Formula; Case; Method; Remark; q(EF = E_VBM), a-HfO2 [e]; Stable defect charge for the Fermi level at the bottom of the conduction band of amorphous HfO2 [e]
O vacancy with added F near the amorphous HfO2/amorphous SiO2 interface; at a depth of 0.3 Å in amorphous HfO2 from interface 1; HISS; "one site in one model; shallow levels aren't counted; its depth differs with its charge"; 1; -1
an O vacancy near the interface of amorphous HfO2 on amorphous Al2O3; 4.1 Å into the amorphous HfO2 from interface 2, at a site bonded to 3 Hf; HSE06; "one site in one model; shallow levels aren't counted; a lower structure may be missing"; 2; 0.00